Computed values

HSE06 run on FeNi6 [R-3], (10-11) surface, 12.3 Å film (remark: doubtful: it includes the strain energy of another functional's geometry) finished: E_surf = 1.95 J m⁻²
r2SCAN run on InPd₆Sb [P6̄m2, no. 187], Pb atom occupying an In lattice site (Pb_In), site fraction 1/6 finished: substitution energy = 0.92 eV
PBEsol run on Cu₄Mg₂SiGeS₆Se₂ [Cm, no. 8] finished: average electron effective mass = 0.19 m_0
r2SCAN+rVV10 run on Y2Sc2O [P4/mmm], neutral Sc vacancy (14-fold site), 30-atom cell finished: density of states within about 0.4 eV of the Fermi energy = 1.126 states/eV per atom